First-principles data

Ta(110) with 0.8×10¹⁴ Cl/cm² on its terrace, etch step *TaCl4 + *Cl → TaCl5(g) (the Ta is an adatom, and takes Cl from the terrace), surface unit cell of 1.23 nm²; r2SCAN+rVV10 (remark: not checked against measurements; its electronic state is in doubt; the initial surface has a lower form); energy change to the adsorbed product in its lowest-energy binding mode found: 0.65 eV
elementary step Me-amd_ads + NH3_ads → HMe-amd_ads + NH2_ads on the (111) facet of Rh, HMe-amd: N,N'-dimethylacetamidine, Me-amd: N,N'-dimethylacetamidinate; optB88-vdW//rev-vdW-DF2 (remark: not checked against measurements); reaction energy for separately adsorbed reactants and products: 0.26 eV
a-WO3 with 4.1 OH/nm² (W native oxide model), reaction Ru(tmm)(CO)3 → Ru(tmm)(CO)2* + CO (Ru(tmm)(CO)3 = tricarbonyl(trimethylenemethane)ruthenium) at a full inhibitor layer of (dimethylamino)trimethylsilane (bound by SiMe3(NMe2) + H* → SiC3H9* + C2H7N; 2.7 per nm²), less one molecule per cell,, 1.46 nm² surface unit cell; r2SCAN+rVV10 (remark: not checked against measurements; one patch of a glass that a learned potential made); reaction energy with the products still adsorbed, referenced to the separated reactants: 0.63 eV; reaction energy between isolated reactants and isolated products: 0.87 eV
reaction CH3NCH(a) → CH3NC(a) + H(a) on δ-Ni2Si(100), Ni termination, b < a < c axis convention; RPBE//rev-vdW-DF2 (remark: not checked against measurements); reaction energy for separately adsorbed reactants and products: 0.28 eV
the reaction NH3* + I* → NH2* + HI* on Al/Co-terminated CoAl(110); RPBE//rev-vdW-DF2 (remark: not checked against measurements); reaction energy for separately adsorbed reactants and products: 1.90 eV
clean TiN(100), reaction BuSH → SBu* + H* (by S-H scission, with the H going to the surface's N; BuSH = butanethiol), 1.16 nm² surface unit cell; optB88-vdW//r2SCAN+rVV10 (remark: not checked against measurements); reaction energy with the products still adsorbed, referenced to the separated reactants: -0.99 eV
the reaction SiHI3* → SiHI2* + I* on Si-terminated hexagonal MoSi2(10-11); RPBE//rev-vdW-DF2 (remark: not checked against measurements; the surface itself rearranges; an adsorbate has partly split); reaction energy for separately adsorbed reactants and products: -0.91 eV
amorphous Al2O3 with 7.2 OH per nm², reaction O-[C4H12NSi]* + MoOCl4 → O-MoOCl3* + [C4H12NSi]Cl at a full inhibitor layer of bis(dimethylamino)dimethylsilane (bound by SiMe2(NMe2)2 + H* → SiC4H12N* + C2H7N; 1.8 per nm²), less one molecule per cell,, 1.11 nm² cell; optB88-vdW//r2SCAN+rVV10 (remark: not checked against measurements; one patch of a glass that a learned potential made; other bonds change too; the slab has a lower form); reaction energy with the products still adsorbed, referenced to the separated reactants: -1.13 eV; reaction energy between isolated reactants and isolated products: -0.15 eV
ordinary-density a-SiO2 constructed with a bond-switching algorithm, reaction Si-O + HF → Si-F + H-O of one molecule with one Si-O bond, 3 typical bonds, averaged; r2SCAN on r2SCAN+rVV10 geometries (remark: the same calculation in r2SCAN+rVV10 missed its lab check on reaction energies; the glass is a bond-switching model); ΔEr with respect to the isolated gas molecule and the empty glass host (exothermic if < 0): 0.19 eV
(2×1)-reconstructed Si(001) with one substitutional P opposite the first atom in the same dimer and H coverage outside the active site, reaction Cl* + H* → HCl(g) (recombinative desorption) at neighbouring atoms of two dimers in one row (Si-Cl and Si-H), P site unoccupied by H, 2.36 nm² periodic cell; r2SCAN+rVV10 (remark: not checked against measurements); reaction energy to the separated products: 3.21 eV
dissociation of adsorbed cyclo[CH(SiCl3)CHCHCHCH] into adsorbed Cp and adsorbed SiCl3 on Si-terminated C54-TiSi2(111); optB88-vdW//rev-vdW-DF2 (remark: not checked against measurements; the surface itself rearranges); reaction energy for separately adsorbed reactants and products: -0.62 eV
Si(001)-(2×1):H surface, apart from the reacting sites, reaction C(CH3)3* → H* + CH2C(CH3)2(g) (β-hydride elimination; the group's β H atom goes to the Si atom that bore the alkyl) at the two atoms of one dimer (Si-C(CH3)3 and Si-H), surface cell area 2.36 nm²; RPBE//r2SCAN+rVV10 (remark: not checked against measurements); reaction energy to the separated products: 0.36 eV
amorphous Si3N4, surface groups: 4.3 NH2/nm² + 4.3 NH/nm², reaction C11H19O2* + H2 → Hthd + H* at a full inhibitor layer of 2,2,6,6-tetramethyl-3,5-heptanedione (enol) (bound by Hthd + NH2* → C11H19O2* + NH3; 1.7 per nm²), 1.16 nm² surface unit cell; r2SCAN+rVV10 (remark: this method missed its lab check on layers' densities and losses; its edge-sharing tetrahedra may be unusually reactive; one patch of a glass that a learned potential made; the slab has a lower form); reaction energy with the products still adsorbed, referenced to the separated reactants: 0.33 eV; reaction energy between isolated reactants and isolated products: 1.10 eV; desorption energy of the gaseous by-product: 0.78 eV
the reaction CH3C(O)CHCCHC* → CH2C(O)CHCCHC* + H* on Ru(0001); rev-vdW-DF2 (remark: not checked against measurements); reaction energy for separately adsorbed reactants and products: -0.35 eV
the reaction Ir(CH2CHCH2)* → Ir(CH2CHCH)* + H* on Ir(111); RPBE//rev-vdW-DF2 (remark: this method puts whole depositions too far uphill); reaction energy for separately adsorbed reactants and products: 0.59 eV
clean tungsten (110) surface, reaction Zr(NMe2)4 → C8H23N4Zr* + H* (by C-H scission; Zr(NMe2)4 = tetrakis(dimethylamido)zirconium) at a full inhibitor layer of acetylacetone (enol) (bound by Hacac → C5H7O2* + ½ H2; 2.7 per nm²), 1.48 nm² surface unit cell; optB88-vdW//r2SCAN+rVV10 (remark: not checked against measurements; a product has no bond to the surface, and might desorb); reaction energy with the products still adsorbed, referenced to the separated reactants: 0.27 eV
the reaction Cu(Me-amd)* → Cu(CH3NC(CH3)NCH2)* + H* on Al-terminated θ-CuAl2(001), Me-amd: N,N'-dimethylacetamidinate; RPBE//rev-vdW-DF2 (remark: this method puts whole depositions too far uphill); reaction energy for separately adsorbed reactants and products: 0.26 eV
SiHOC(CH3)(CHC(CH3)(O))(a) → SiOC(CH3)(CHC(CH3)(O))(a) + H(a) on molybdenum(321); rev-vdW-DF2 (remark: not checked against measurements); reaction energy for separately adsorbed reactants and products: -0.64 eV
otherwise clean silicon (001) surface with 2×1 periodicity and a single carbon atom immediately below the reaction site, reaction SiH3* → SiH2* + H* (decomposition of an adsorbed fragment; the group's H moves to a surface Si atom that is three or more bonds from its site, and its Si atom bonds to a surface Si atom that is two bonds from its site) at the two atoms of one dimer (Si-SiH3 and Si-H), surface cell area 2.36 nm²; rev-vdW-DF2//r2SCAN+rVV10 (remark: not checked against measurements); ΔE to the best-site product found: -1.27 eV
Ge(111) covered by 1 ML Cl (one per top Ge atom), etch step (*Ge)3GeCl + H(g) → (*Ge)2GeHCl + *Ge• (H• breaking the Ge-Ge back bond), surface unit cell of 1.25 nm²; HSE06-D3(BJ)//r2SCAN+rVV10 (remark: not checked against measurements; its electronic state is in doubt); ΔE from the separated reactants to the product: -0.60 eV
process Mo(NH3)Cl(a) → Mo(HCl)(NH2)(a) on a β-Mo2N(001) slab terminated by Mo/N; optB88-vdW//rev-vdW-DF2 (remark: this method puts whole depositions too far uphill); reaction energy for separately adsorbed reactants and products: 1.61 eV
reaction Ta(N(CH3)2)2(NH2)* → Ta(N(CH3)2)2(NH)* + H* on N-terminated ε-TaN(10-11); optB88-vdW//rev-vdW-DF2 (remark: this method puts whole depositions too far uphill); reaction energy for separately adsorbed reactants and products: -1.66 eV
reaction TiCpCl3* + Al(CH3)3* → Al(CH3)3Cl* + TiCpCl2* on Al-terminated γ-TiAl(110); rev-vdW-DF2 (remark: this method puts whole depositions too far uphill); reaction energy for separately adsorbed reactants and products: -0.64 eV
clean copper (111) surface, reaction PhPO3H2 → C6H6O3P* + H* (by C-H scission; PhPO3H2 = phenylphosphonic acid), 0.88 nm² surface unit cell; r2SCAN+rVV10 (remark: not checked against measurements); reaction energy with the products still adsorbed, referenced to the separated reactants: -0.59 eV